HfO2: the (−111) surface of monoclinic HfO2 with 1 C, 2 F and 3 H added, structure 97c7a8 by r2SCAN -> energy relative to the starting structure -1.83 eV
Si: silicon with 1 Pd and 2 H added, and 1 Si removed, in charge state −1, structure 93c13d by PBEsol -> energy relative to the starting structure -0.65 eV
SiC: 4H-SiC with 1 C and 1 N added, and 2 Si removed, structure 91e0d0 by PBEsol -> energy relative to the starting structure -0.65 eV
GaN: GaN with 3 Be and 2 H added, and 3 Ga removed, in charge state −1, structure f7a833 by PBEsol -> energy relative to the starting structure -1.50 eV